breakup of the free negative ion SnF<sub>3</sub>Br⁻ into SnF<sub>3</sub>⁻ and Br fragments; ωB97M-V//ωB97X-D3(BJ) (remark: not checked against measurements); dissociation energy at 0 K: 1.41 eV
a 3-atom Ta cluster on bare TiN(100), lowest form found, unreacted with the surface; PBEsol (remark: the same calculation in r2SCAN+rVV10 missed its lab check); island binding energy per atom with respect to well-separated adatoms (> 0 if bound): 1.73 eV; energy required to detach a single atom from the cluster onto the bare surface as an isolated adatom: 2.39 eV; energy per atom relative to the bulk metal: 2.48 eV; cluster binding energy per atom with respect to atoms in vacuum (> 0 if bound): 6.46 eV
amorphous Ga-Zn oxide (Ga:Zn = 2:1), Ga atom (bonded to 4 O; 2.40 Å from the defect) at an O vacancy holding one H (charge +1; as H on metal; the missing O was bonded to 3 Ga; nearest metals Ga at 1.9 Å, Ga at 2.4 Å, Ga at 2.6 Å, Ga at 3.0 Å and Zn at 3.3 Å); LAK on r²SCAN geometries (remark: such values missed their lab check; a learned potential made the glass; includes a lasting rearrangement of the glass; the sign means little, as η is near 1); nuclear quadrupole coupling constant C_Q of ⁷¹Ga: 14.6 MHz
gas-phase dissociative electron attachment e⁻ + Ru(allyl)I(CO) → Ru(allyl)I⁻ + CO; B2GP-PLYP-D3(BJ)//ωB97X-D3(BJ) (remark: not checked against measurements); minimum energy thermochemically required for the reaction at 0 K: 0.43 eV
amorphous MoO3 with 4.1 OH per nm² (a model of molybdenum's native oxide), carrying the product of Mo(CO)6 → Mo(CO)5* + CO, H2 adsorbed, 1.46 nm² cell; r²SCAN+rVV10 (remark: one patch of a glass that a learned potential made; the precursor's own reaction is doubtful); shift in the slab cell's dipole moment caused by adsorption (positive end towards vacuum counted as positive): 0.01 e Å; ZPVE contribution to the adsorption energy: 0.07 eV; harmonic adsorption entropy at 250 °C and 1 bar: -83 J/(mol K)
gas-phase reaction Ga(OEt)3 + H2S → Ga(OEt)2(SH) + EtOH; transition-state theory on PBE0-D3(BJ) (remark: not checked against measurements; the reactants first form a complex; the barrier from the reactants' complex may be much higher); base-10 logarithm of the per-molecule reaction rate in s⁻¹ at 200 °C and p(co-reactant) = 100 Pa: 5.5; base-10 logarithm of the per-molecule reaction rate in s⁻¹ at 300 °C and p(co-reactant) = 100 Pa: 4.9; base-10 logarithm of the per-molecule reaction rate in s⁻¹ at 400 °C and p(co-reactant) = 100 Pa: 4.5
Al<sub>7</sub>BN<sub>8</sub> (Cm), hydrogen replacing nitrogen, ordered alloy, 2a site coordinated by 1 B and 3 Al at an average distance of 1.83 Å; DD-RSH-CAM (remark: the carriers may be the host's own; a charge may not be stable); lowest stable net charge: -2 e
electron-attachment-induced fragmentation of vapor-phase ReI<sub>3</sub> into ReI<sub>2</sub>⁻ and neutral I; r²SCAN-D4//ωB97X-D3(BJ) (remark: not checked against measurements); minimum energy thermochemically required for the reaction at 0 K: 0.29 eV
CHC(ads) → C2(ads) + H(ads) on Ru(0001) at a CN precoverage of 3.9 nm⁻², surface cell area 1.02 nm²; optB88-vdW//rev-vdW-DF2 (remark: the same calculation in rev-vdW-DF2 missed its lab check on clean surfaces' barriers); forward activation barrier from the adsorbed reactant: 1.41 eV; reverse activation barrier from the separately adsorbed products: 0.62 eV; ΔE<sub>a</sub>,app (covered − clean), with gas-phase reference states: 0.58 eV
180° domain wall parallel to (11-20) in CuBr (wurtzite, P6_3mc), armchair inversion domain wall, biaxial strain of -3% normal to the polar axis; LDA on r²SCAN+rVV10 geometries (remark: not checked against measurements; a lower form on the path isn't counted); E<sub>DW</sub>: -14.4 mJ/m²
interstitial O in amorphous In-Ga-Zn oxide (In:Ga:Zn = 5:1:6), mean over sites; r2SCAN (remark: a learned potential made the glass; not checked against measurements, and a related check on crystals missed); transition level ε(0/2-) measured from the VBM: 0.54 eV
near-interface V_N, Si<sub>3</sub>N<sub>4</sub> on the polar faces of Al<sub>0.25</sub>Ga<sub>0.75</sub>N, 1.2 Å into the amorphous Si3N4 from interface 1, the metal face, (0001), of Al0.25Ga0.75N against Si3N4, at a site bonded to 1 Ga + 2 Si; HSE06 (remark: one site in one model; the glass itself may hold the carrier; this method missed its lab check); (+1/0) charge transition level above the VBM of Al<sub>0.25</sub>Ga<sub>0.75</sub>N: 2.93 eV; E<sub>C</sub> − E<sub>t</sub> (+1/0, Al<sub>0.25</sub>Ga<sub>0.75</sub>N): 0.79 eV; (+1/0) charge transition level above the VBM of amorphous Si<sub>3</sub>N<sub>4</sub>: 2.24 eV; (+1/0) charge transition level below the CBM of amorphous Si<sub>3</sub>N<sub>4</sub>: 2.20 eV; (0/-1) charge transition level above the VBM of Al<sub>0.25</sub>Ga<sub>0.75</sub>N: 3.15 eV; E<sub>C</sub> − E<sub>t</sub> (0/-1, Al<sub>0.25</sub>Ga<sub>0.75</sub>N): 0.57 eV
a-In-Ga-O (cation ratio In:Ga = 3:1), O atom (bonded to 3 In and 1 Ga; 3.21 Å from the defect) at an O vacancy holding one H (charge +1; as H on metal; the missing O was bonded to 3 In and 1 Ga; nearest metals Ga at 1.7 Å, In at 2.2 Å, In at 2.5 Å, Ga at 3.3 Å and In at 3.4 Å); r2SCAN (remark: not checked against measurements; a learned potential made the glass; without the cell's charged background, about 0.2 eV higher per unit of positive charge; with the core hole its sign may differ); initial-state O 1s binding energy relative to the average for oxygen in the defect-free film: 0.05 eV; O 1s binding energy shift in the initial-state approximation, relative to the same atom without the defect: 0.03 eV
tungsten (110) surface with an ordered (2×1) oxygen adlayer in three-fold hollows at half-monolayer coverage, inhibitor layer of (dimethylamino)trimethylsilane (bound by SiMe3(NMe2) → SiC3H9* + C2H6N*), 1.70 nm² supercell; rev-vdW-DF2//r²SCAN+rVV10 (remark: r2SCAN+rVV10 missed its lab check on layers' densities and losses; sensitive to the site); saturation coverage, until sites run out or further molecules gain over 0.8 eV less than the first: 1.2 molecules per nm²
adsorbed CH<sub>3</sub>CHC on the Si-terminated (011) facet of IrSi (axes chosen so that b < a < c); rev-vdW-DF2; shortest adsorbate-to-substrate C–Ir bond distance: 1.97 angstrom; shortest adsorbate-to-substrate C–Si bond distance: 2.06 angstrom; longest C-C bond length in the adsorbate: 1.51 angstrom; r<sub>max</sub>(C–H), adsorbate-internal bonds: 1.11 angstrom
(111) surface of copper carrying 1.1 Cl per nm² on the terrace, etch step *CuCl + *Cl → CuCl2(g) (the Cu is an adatom, and takes Cl from the terrace), 0.88 nm² surface cell; r²SCAN+rVV10 (remark: the open-shell product is less sure); zero-point energy correction to the reaction energy, products separated: -0.02 eV
gas-phase reaction HfH → Hf + H; ωB97M-V//PBE0-D3(BJ) (remark: not checked against measurements; spin-orbit coupling is treated only roughly); bond dissociation enthalpy, ΔH_298: 243.5 kJ mol⁻¹; G(products) − G(reactants) at 298 K and 1 bar: 219 kJ mol⁻¹; G(products) − G(reactants) at 500 K and 1 bar: 201 kJ mol⁻¹; G(products) − G(reactants) at 700 K and 1 bar: 183 kJ mol⁻¹
CoSi<sub>2</sub> (Fm-3m), indium replacing cobalt; PBEsol (remark: not checked against measurements); formation energy relative to the most stable In site in the extreme Co-rich limit, where a native defect has zero formation energy: 1.41 eV; formation energy relative to the most stable In site in the extreme Si-rich limit, where a native defect has zero formation energy: 0.12 eV; formation energy relative to the most stable In site, at the midpoint of the chemical potential range: 0.77 eV
hydroxylated monoclinic HfO2(-111), with 2.3 terminal OH and 2.3 bridging OH per nm², Br atom (in Br3Hf; bonded to Hf) of reacted HfBr4 (split into Br3Hf (on Hf and O) and Br (on Hf)), coverage 0.76 per nm²; r²SCAN on r²SCAN+rVV10 geometries (remark: other products may be lower); Bader atomic charge q(Br) in the electronic ground state: -0.59 e; Bader charge on Br in the core-hole state, including the charge of the hole: 0.13 e; adsorbate Bader electron gain in the core-hole state (overstates charge transfer): 0.21
isolated system of one neutral helium atom and one neutral thallium atom, head-on approach along the lowest potential curve found, at the stated c.m. energy; scalar-relativistic ωB97M-V (remark: not checked against measurements; lacks spin-orbit coupling, which matters here); r<sub>min</sub> at 1 eV: 1.901 angstrom; r<sub>min</sub> at 3 eV: 1.587 angstrom; r<sub>min</sub> at 10 eV: 1.255 angstrom; r<sub>min</sub> at 30 eV: 0.977 angstrom; r<sub>min</sub> at 100 eV: 0.700 angstrom
the gas-phase reaction Ti(N(CH3)2)4 + cyclo[CH2SiH2CH2SiH2] → Ti(CH2SiH2CH2SiH2N(CH3)2)(N(CH3)2)3, second reactant: a molecular model of a carbosilane ring of two Si; surface modeled: a low-k organosilicate; ωB97X-D3(BJ); length of the reacting Ti–N bond in the first reactant: 1.90 angstrom; Mayer's bond order for the reacting titanium-nitrogen bond in the first-listed reactant: 0.96; Ti partial charge in the first reactant (Hirshfeld scheme): 0.51 e; r(Si-C) for the reacting bond of reactant 2: 1.89 angstrom; Si–C Mayer bond order in the second reactant (reacting bond): 1.03; Hirshfeld partial charge on Si at the reaction site of the second reactant: 0.34 e
adsorbate-free Mo(110) surface, ordered monolayer of the carboxylic acid C9H18O2 (R-COOH → RCOO* + ½ H2, R = octyl), surface density 3.58 molecules per nm², 1 in each cell; BEEF-vdW on rev-vdW-DF2 geometries (remark: not checked against measurements); surface work function prior to functionalisation: 4.79 eV
amorphous indium gallium zinc oxide with an atomic ratio of In:Ga:Zn = 2:1:1, metal atom (of those within 4 Å) whose 1s level changes most at interstitial H (charge +1); LAK ΔSCF on r²SCAN geometries (remark: not checked against measurements; a learned potential made the glass; without the cell's charged background, about 0.2 eV higher per unit of positive charge); ΔE<sub>B</sub>(Ga 2p) relative to the Ga average in the defect-free film (mean of 4 sites where the atom is Ga): 0.28 eV; minimum Ga 2p core-level shift (CLS) across 4 Ga sites, referenced to the mean Ga binding energy in the defect-free film: 0.11 eV; Ga 2p binding energy minus its mean over Ga atoms in the defect-free film, highest of 4 sites where the atom in question is Ga: 0.50 eV
Al<sub>5</sub>Ni<sub>2</sub>Zr (I4/mmm), single-crystalline, specularity parameter p = 0, average over crystal orientations; RPBE + a Boltzmann size-effect model (remark: not checked against measurements; its bulk resistivity comes from a calculation that missed its lab check); resistivity of a 5 nm wide square wire at 295 K: 63.1 μΩ-cm; resistivity of a 10 nm wide square wire at 295 K: 40.4 μΩ-cm; resistivity of a 20 nm wide square wire at 295 K: 28.8 μΩ-cm; resistivity of a 50 nm wide square wire at 295 K: 22.0 μΩ-cm
the gas-phase oxidative addition Rh(CH2CHCH2)(CO)2 + HI → RhH(CH2CHCH2)I(CO)2; PW6B95-D3(BJ)//ωB97X-D3(BJ) (remark: the same calculation in ωB97M-V missed its lab check on transition metals' reaction enthalpies; the path may end in a higher isomer of the product); enthalpy change from reactants to products at 298 K: -53.4 kJ mol⁻¹
low-density amorphous structure of InGaZnO<sub>4</sub> at 4.75 grams per cubic centimetre, O atom (bonded to 2 In and 1 Ga; 3.32 Å from the defect) at an O vacancy (charge +2; the missing O was bonded to 1 In and 2 Ga; nearest metals Ga at 1.9 Å, Ga at 2.0 Å, In at 2.4 Å, Ga at 3.3 Å and Ga at 3.5 Å); r2SCAN (remark: such values missed their lab check; a learned potential made the glass); oxygen-17 quadrupolar coupling C_Q: 4.52 MHz; asymmetry parameter η of the electric field gradient tensor: 0.50
bare Rh(111) slab, N atom (in C6H18N3Si; bonded to 2 C and Si) of reacted SiH(NMe2)3 (split into C6H18N3Si (on Rh) and H (on Rh)), areal coverage of 1.01 per square nanometer; PBEsol ΔSCF on r²SCAN+rVV10 geometries (remark: its lab check passed, but had no case like this; other products may be lower; the hole is probably overscreened in this small cell); E<sub>B</sub>(N 1s) (E<sub>F</sub> = 0, calibrated to one experimental line): 398.45 eV
β-ZrF4(-111), ligand transfer F* + SiCl4 → Cl* + SiFCl3, which hands Cl to a top Zr atom (originally bonded to 6 F), 1.80 nm² cell; transition-state theory on r²SCAN+rVV10 (remark: this method missed its lab check on barriers); log10 of the reaction rate per free site (s⁻¹) from the gas at 1 Torr and 150 °C: -5.5; log10 of the reaction rate per free site (s⁻¹) from the gas at 1 Torr and 250 °C: -4.4; log10 of the reaction rate per free site (s⁻¹) from the gas at 1 Torr and 350 °C: -3.6; base-10 logarithm of the forward rate constant in s⁻¹ at 150 °C, with the adsorbed state as the initial state: -0.3; base-10 logarithm of the forward rate constant in s⁻¹ at 250 °C, with the adsorbed state as the initial state: 1.9; base-10 logarithm of the forward rate constant in s⁻¹ at 350 °C, with the adsorbed state as the initial state: 3.4
the gas-phase dissociative ionization e⁻ + TaCl4(OPh) → TaCl3(OPh)⁺ + Cl + 2 e⁻; B2GP-PLYP-D3(BJ)//ωB97X-D3(BJ) (remark: not checked against measurements); minimum energy thermochemically required for the reaction at 0 K: 10.29 eV
CaAl2Si2 (P-3m1), r2SCAN structure; HSE06 + Boltzmann transport with a constant mean free path (remark: not checked against measurements; its Fermi surface is small, so slight doping could change this greatly); relative resistivity change in a transverse magnetic field (orbital effect, averaged over three axes, B times mean free path of 100 T nm): 5.2 %; relative resistivity change in a transverse magnetic field (orbital effect, averaged over three axes, B times mean free path of 1000 T nm): 220 %; longitudinal orbital magnetoresistance Δρ/ρ at Bℓ = 100 T nm, averaged over three axes: 1.5 %; longitudinal orbital magnetoresistance Δρ/ρ at Bℓ = 1000 T nm, averaged over three axes: 18 %
the aqueous cleavage of the Si-C bond of Si(OH)3-CH2Si(OH)3 (a cluster model of SiC or SiCO) by OH⁻, 3 further explicit waters, etchant at 1 mol/L, associative path; B3LYP-D4/C-PCM (remark: this method missed its lab check); Gibbs free energy increase at 25 °C between the two points that define the ωB97M-V barrier: 125.6 kJ mol⁻¹
Cl-covered Si(001)-2×1 with rebonded SB steps, reaction SiH4(g) + Cl* → H* + SiH3Cl(g) (exchange with a surface group; the two bonds swap partners) at a surface Si atom that is rebonded to a step, 4.73 nm² cell; ωB97M-V//r²SCAN+rVV10 (remark: not checked against measurements); energy barrier measured from the adsorbed state: 1.76 eV; energy of the transition state above the separated reactants: 1.42 eV; reverse barrier from the adsorbed products: 1.67 eV; overall activation energy, largest rise from any state to a later one, with desorption included: 1.76 eV